Calculated properties

We ran HISS on Zn<sub>Si</sub>–Sn<sub>Si</sub> in Si-I (net spin moment: 1 μB for charge -1, 0 μB for charge -2) (remark: this method missed its lab check) and found that its (-/2-) defect level above the top of the valence band is 1.12 eV and its (-/2-) defect level below the bottom of the conduction band is 0.30 eV.

We ran DD-RSH-CAM on Sn on Bi's site in rhombohedral Bi2Se3 (space group R-3m) (remark: spin-orbit coupling matters here, and is left out; this method missed its lab check) and found that its (+/-) defect level above the top of the valence band is 0.45 eV and its (+/-) defect level below the bottom of the conduction band is 0.29 eV.

When the point defect Bi<sub>Hf</sub> in HfSiO<sub>4</sub> (space group I4<sub>1</sub>/amd, tetragonal) (net spin moment: 0 μB for charge +1, 1 μB for charge 0) is calculated with DD-r²SCAN, the (+/0) defect level above the top of the valence band is 2.55 eV and the (+/0) defect level below the bottom of the conduction band is 6.03 eV.

When V<sub>C</sub>–B<sub>C</sub> in 4H-SiC (kk configuration on C sites, total magnetic moment 1 μ_B for q = 0 and 0 μ_B for q = -1) is calculated with DD-r²SCAN, the (0/-) defect level above the top of the valence band is 2.22 eV and the (0/-) defect level below the bottom of the conduction band is 1.28 eV.

When the point defect Sc<sub>C</sub> in Si<sub>2</sub>CN<sub>4</sub> (space group Aea2, orthorhombic) is calculated with G0W0 from r²SCAN + r²SCAN relaxation energies (remark: less sure for a partly filled d or f shell; a charge may not be stable; the host's gap may be too narrow; not converged with the cell's size; not checked against measurements), the (2+/+) defect level above the top of the valence band is 2.26 eV and the (+/0) defect level above the top of the valence band is 2.42 eV.

We ran DD-RSH-CAM + a hydrogenic model with r²SCAN's band mass on the point defect Li<sub>Ga</sub> in zinc blende GaSb (space group F-43m, cubic) (remark: an unsure finite-size correction; spin-orbit coupling matters here, and is left out) and found that its (0/-) defect level above the top of the valence band is 0.02 eV, its (0/-) defect level below the bottom of the conduction band is 1.00 eV, its (-/2-) defect level above the top of the valence band is 0.06 eV and its (-/2-) defect level below the bottom of the conduction band is 0.95 eV. In the lab, GaSb (F-43m) shows a defect level above the valence band of 0.1 eV (for Li, 300 K, acceptor, electrical measurements).

When F<sub>i</sub>–V<sub>Ga</sub> in wurtzite GaN (space group P6<sub>3</sub>mc, hexagonal) (net spin moment: 2 μB for charge 0, 1 μB for charge -1) is calculated with r²SCAN (remark: the same atoms are lower as another defect; the spin is unsure; this method missed its lab check), the (0/-) defect level above the top of the valence band is 1.12 eV and the (0/-) defect level below the bottom of the conduction band is 1.24 eV.

When interstitial N in monoclinic ZrO2 (space group P21/c) (net spin 0 μB at charge +5 and 1 μB at charge +4, in a metastable form at charge +5) is calculated with DD-r²SCAN (remark: one charge is never the lowest (negative U); an unsure charge correction; the host itself traps this carrier about as well), the (5+/4+) defect level above the top of the valence band is 0.63 eV and the (5+/4+) defect level below the bottom of the conduction band is 5.38 eV.

When the point defect Si<sub>Se</sub> in Ge<sub>4</sub>SeS<sub>3</sub> (space group P-1, triclinic) (ordered alloy) is calculated with DD-RSH-CAM (remark: a charge may not be stable), the (4+/2+) defect level above the top of the valence band is 0.14 eV, the (4+/2+) defect level below the bottom of the conduction band is 1.43 eV, the (2+/+) defect level above the top of the valence band is 0.34 eV, the (2+/+) defect level below the bottom of the conduction band is 1.24 eV, the (+/0) defect level above the top of the valence band is 0.39 eV and the (+/0) defect level below the bottom of the conduction band is 1.19 eV.

When the point defect Pd<sub>Mo</sub> in rhombohedral MoS<sub>2</sub> is calculated with G0W0 from r²SCAN + r²SCAN+rVV10 relaxation energies (remark: less sure for a partly filled d or f shell; a charge may not be stable; a lower state may be missing; not converged with the cell's size; not checked against measurements), the (-/2-) defect level above the top of the valence band is 1.28 eV.

We ran DD-r²SCAN on Mg<sub>C</sub>–Ge<sub>C</sub> in cubic diamond (C) (lowest-energy configuration for each charge state) and found that its (0/-) defect level above the top of the valence band is 4.59 eV, its pressure derivative of the (0/-1) level position above the valence-band maximum is 10 meV/GPa and its pressure coefficient of the depth of the (0/-1) charge transition level below the conduction band edge is -5 meV/GPa.

We ran DD-RSH-CAM on the point defect Ag<sub>i</sub> in B-Nb<sub>2</sub>O<sub>5</sub> (remark: a lower state may be missing; less sure for a partly filled d or f shell; this method missed its lab check) and found that its (4+/3+) defect level above the top of the valence band is 1.12 eV and its (4+/3+) defect level below the bottom of the conduction band is 3.69 eV.

When the point defect Pt<sub>i</sub> in cubic SrTiO<sub>3</sub> (space group Pm-3m, cubic) is calculated with HSE06 + a hydrogenic model with r²SCAN's band mass (remark: a lower state may be missing; spin-orbit coupling matters here, and is left out; less sure for a partly filled d or f shell; the host's gap is unsure; this method missed its lab check), the (2+/+) defect level above the top of the valence band is 3.33 eV and the (2+/+) defect level below the bottom of the conduction band is 0.00 eV.

We ran DD-RSH-CAM on the point defect W<sub>Be</sub> in wurtzite BeO (space group P6<sub>3</sub>mc, hexagonal) (remark: spin-orbit coupling matters here, and is left out; less sure for a partly filled d or f shell; the host's gap may be too wide) and found that its (+/0) defect level above the top of the valence band is 7.15 eV, its (+/0) defect level below the bottom of the conduction band is 4.51 eV, its (0/-) defect level above the top of the valence band is 8.61 eV, its (0/-) defect level below the bottom of the conduction band is 3.06 eV, its (-/2-) defect level above the top of the valence band is 9.35 eV and its (-/2-) defect level below the bottom of the conduction band is 2.31 eV.

When N adsorbed on free-standing monolayer 1T-HfSe<sub>2</sub> is calculated with r²SCAN+rVV10 (remark: the same atoms are lower as another defect; such values missed their lab check), the (+/0) defect level above the top of the valence band is 0.08 eV, the (+/0) defect level below the bottom of the conduction band is 0.88 eV and the charge-state transition energy E(+1/0) on the absolute vacuum scale is -5.82 eV.

When the point defect Se<sub>O</sub> in rhombohedral YOF (space group R-3m, rhombohedral) is calculated with DD-RSH-CAM (remark: a charge may not be stable; the carriers may be the host's own; the host's gap may be too wide), the (3-/4-) defect level above the top of the valence band is 7.85 eV and the (3-/4-) defect level below the bottom of the conduction band is 0.67 eV.

We ran DD-r²SCAN on N<sub>O</sub>–F<sub>O</sub> in rhombohedral perovskite LaAlO<sub>3</sub> (lowest-energy configuration for each charge state) (remark: its two charges lie on unlike sites or axes; not checked against measurements) and found that its (+/0) defect level above the top of the valence band is 2.45 eV.

When the point defect Gd<sub>Ta</sub> in ferroelectric LiTaO<sub>3</sub> (space group R3c, rhombohedral) is calculated with r²SCAN with HSE06 band edges + a polaron self-interaction correction (remark: the host's gap is unsure; the carriers probably lie mostly on the host's atoms; 4f levels left out), the (2+/-) defect level above the top of the valence band is 1.18 eV, the (2+/-) defect level below the bottom of the conduction band is 4.25 eV, the (-/2-) defect level above the top of the valence band is 1.35 eV and the (-/2-) defect level below the bottom of the conduction band is 4.09 eV.

We ran DD-r²SCAN on H<sub>i</sub>–Hf<sub>La</sub> in hexagonal La<sub>2</sub>O<sub>3</sub> (lowest-energy configuration for each charge state) (remark: not checked against measurements) and found that its (2+/0) defect level above the top of the valence band is 3.78 eV, its pressure derivative of the (+2/0) level position above the valence-band maximum is -7 meV/GPa and its pressure coefficient of the depth of the (+2/0) charge transition level below the conduction band edge is 10 meV/GPa.

When the point defect K<sub>Sb</sub> in tellurantimony (Sb<sub>2</sub>Te<sub>3</sub>) is calculated with DD-RSH-CAM + a hydrogenic model with r²SCAN's band mass (remark: an unsure finite-size correction; spin-orbit coupling matters here, and is left out; this method missed its lab check), the (0/-) defect level above the top of the valence band is 0.00 eV, the (0/-) defect level below the bottom of the conduction band is 0.28 eV, the (-/2-) defect level above the top of the valence band is 0.00 eV and the (-/2-) defect level below the bottom of the conduction band is 0.28 eV.

When V<sub>O</sub>–Ti<sub>Hf</sub> in monoclinic HfO<sub>2</sub> (O site, CN = 3 (Hf), d<sub>avg</sub> = 2.08 Å, M = 0 μB (q = +2), 1 μB (q = +1)) is calculated with r²SCAN (remark: this method missed its lab check), the (2+/+) defect level above the top of the valence band is 2.53 eV and the (2+/+) defect level below the bottom of the conduction band is 2.05 eV.

When the point defect Hf<sub>Al</sub> in Ga<sub>7</sub>AlAs<sub>8</sub> (space group F-43m, cubic) (ordered alloy) is calculated with G0W0 from r²SCAN + r²SCAN relaxation energies (remark: spin-orbit coupling matters here, and is left out; less sure for a partly filled d or f shell; not converged with the cell's size; not checked against measurements), the (+/0) defect level above the top of the valence band is 1.49 eV.

When Si on B's site next to Si on B's site in BN (space group F-43m) (in its lowest form at each charge) is calculated with r²SCAN (remark: not checked against measurements), the (+/0) defect level above the top of the valence band is 3.82 eV, the pressure derivative of the (+1/0) level position above the valence-band maximum is 4 meV/GPa and the pressure coefficient of the depth of the (+1/0) charge transition level below the conduction band edge is 0 meV/GPa.

We ran r²SCAN on the point defect As<sub>Al</sub> in alpha-Al<sub>2</sub>O<sub>3</sub> (space group R-3c, rhombohedral) (spin magnetic moments of 1 and 0 μB in charge states -3 and -4, respectively, metastable in charge state -3) (remark: one charge is never the lowest (negative U); an unsure charge correction; this method missed its lab check) and found that its (3-/4-) defect level above the top of the valence band is 5.94 eV and its (3-/4-) defect level below the bottom of the conduction band is 1.21 eV.